{"formula": "amorphous HfO2 with 6.7 OH/nm²", "case": "reaction O-H* + Hf(NMe2)4 → O-Hf(NMe2)3* + HNMe2 (Hf(NMe2)4 = tetrakis(dimethylamido)hafnium) at a full inhibitor layer of CF3C2H4SH (bound by CF3C2H4SH + OH* → C3H4SF3* + H2O; 3.3 per nm²), 1.19 nm² supercell", "xc": "r2SCAN+rVV10", "remark": "not checked against measurements; an unconfirmed saddle; one patch of a glass that a learned potential made", "E_TS relative to the separated reactants [eV]": -0.39, "energy barrier with respect to the adsorbed state [eV]": 0.41, "change in transition-state energy on inhibition, inhibited minus uninhibited, most favourable site on each surface [eV]": 1.66}
{"formula": "clean Ru(0001) surface", "case": "reaction Ru(EtCp)2 → C14H17Ru* + H* (by C-H scission; Ru(EtCp)2 = bis(ethylcyclopentadienyl)ruthenium) at a full inhibitor layer of (tert-butyl)(dimethylamino)dimethylsilane (bound by SiMe2(tBu)(NMe2) → SiC8H20N* + ½ H2; 1.9 per nm²), 1.57 nm² supercell, gas pressure 10 Pa", "xc": "transition-state theory on r2SCAN+rVV10", "remark": "not checked against measurements; an unconfirmed saddle; assumes that the H is carried off; the inhibitors move aside, over an unknown barrier; with estimated vibrations", "log10 of the site-normalized net reaction rate in s⁻¹ at 150 °C, with competing channels neglected": -11.2, "log10 of the site-normalized net reaction rate in s⁻¹ at 250 °C, with competing channels neglected": -9.3, "log10 of the site-normalized net reaction rate in s⁻¹ at 350 °C, with competing channels neglected": -8.1}